{"compound": "hexagonal diamond Si", "space_group": "P63/mmc", "expt.": "Si (Fd-3m): shear modulus = 64.1 GPa, Young's modulus = 165 GPa (bulk)", "method": "Tersoff (force field)", "G_H [GPa]": 57.60, "Young's modulus E in the Hill approximation [GPa]": 144.8, "elastic constant C11 [GPa]": 178.1, "elastic constant C12 [GPa]": 60.69, "elastic constant C13 [GPa]": 58.99, "elastic constant C33 [GPa]": 179.8}
{"compound": "PbGeCSi", "space_group": "R3m", "system": "(11-20) surface, 5.8 Å film", "method": "DFT-PBE", "specific surface energy [J/m2]": 0.90}
{"compound": "ordered Ga0.5Al0.5N(11-20)", "space_group": "P3m1", "system": "6.3 Å slab", "method": "DFT (LDA)", "calculated minimum direct energy gap [eV]": 2.276}
{"compound": "ordered Sn0.2Ge0.8S0.2Te0.8", "space_group": "Cm", "system": "Sb replacing Te (Sb_{Te}) (site 4 of 4), sublattice concentration 1/12", "method": "DFT-PBE", "remark": "doubtful: it includes the strain energy of another functional's geometry", "substitutional energy [eV]": 0.72}
{"compound": "ordered Sn0.5Ge0.5", "space_group": "P-3m1", "method": "DFT-PBEsol", "a [Å]": 4.286, "cell length c [Å]": 7.210, "density [g/cm3]": 5.540, "mean NN distance [Å]": 2.614, "d_min (non-H atoms only) [Å]": 2.575}
{"compound": "Tl2Hf3Mg3", "space_group": "Amm2", "system": "neutral Mg on the Tl site (Mg_{Tl}) (site 1 of 2), 32-site supercell", "method": "DFT (LDA)", "density of states within about 0.4 eV of the Fermi energy [states/eV per atom]": 0.649}
{"compound": "PtTe", "space_group": "R-3m", "system": "free-standing 2D crystal, 1-layer slab", "method": "r2SCAN+D3(BJ)", "electron work function [eV]": 4.72}
{"compound": "ordered NiGe0.5Si0.5(010)", "space_group": "Pmc21", "system": "5.6 Å slab", "method": "DFT-PBEsol", "electron work function [eV]": 4.50}
{"compound": "Al2CdS2O2", "space_group": "Imma", "method": "DFT (LDA)", "remark": "doubtful: it includes the strain energy of another functional's geometry", "alloy formation enthalpy from the Fd-3m parent compounds CdAl2O4 and CdAl2S4 [meV/atom]": 203.0}
{"compound": "C40 WSi2", "expt.": "a = 4.614, c = 6.414 Å (CrSi2 type, hexagonal, 300 K)", "method": "DFT-PBE", "a [Å]": 4.615, "cell length c [Å]": 6.646}
{"compound": "Sr2CaF6", "space_group": "P-3m1", "method": "DFT (LDA)", "enthalpy of formation [eV/atom]": -4.19}
{"compound": "Co2SrAs2(101)", "space_group": "I4/mmm", "system": "3.8 Å slab", "method": "DFT-PBE", "largest on-site spin moment [Bohr magnetons]": 0.859}